{"formula": "tetragonal SrLa₂S₂F₄(100)", "sg": "I4/mmm", "case": "film thickness 6.0 Å", "xc": "GGA-PBEsol", "computed minimum direct band gap [eV]": 1.618}
{"formula": "orthorhombic HfWMo₂Si₈", "sg": "Cmmm", "case": "Cᵢ× defect, 24-atom cell, chemical potentials of the pure elements", "xc": "GGA-PBEsol", "formation energy [eV]": 2.77}
{"formula": "monoclinic Ta₂W₃MoN₆", "sg": "Cm", "case": "V_N× defect (next to 1 Ta and 5 W), supercell of 36 atoms", "xc": "MS0", "electronic density of states near the Fermi level (within about 0.4 eV) [states/eV per atom]": 0.358}
{"formula": "monoclinic HfZr₅N₅", "sg": "C2/m", "xc": "HSE06 hybrid DFT", "remark": "doubtful: it includes the strain energy of another functional's geometry", "formation enthalpy [eV atom⁻¹]": -1.71}